With DFT (LDA), we obtain for ZrAl3-type InPd3 in I4/mmm (+1.5% uniaxial strain along [001]) (remark: doubtful: the average over energy may be far from the value at the Fermi level itself, and can even change the other way) a DOS near EF (about ±0.2 eV) of 0.503 states/eV per atom.
With PBEsol+SOC, we obtain for Rh5Fe in P4/mmm (remark: not the ground state) a DOS near EF (about ±0.2 eV) of 1.287 states/eV per atom, a maximum atom-resolved spin moment of 2.416 Bohr magnetons and a magnitude of the largest atomic orbital magnetic moment of 0.060 Bohr magnetons.
With SCAN+rVV10, we obtain for SnLa in Cmcm (+4.5% shear strain between [100] and [010]) a DOS near EF (about ±0.2 eV) of 0.750 states/eV per atom and an average band velocity magnitude at EF of 3.577 10⁵ m/s.
With HSE12s, we obtain for yttrium hexaboride in Pm-3m (+2% biaxial strain in the (110) plane) a DOS near EF (about ±0.2 eV) of 0.110 states/eV per atom.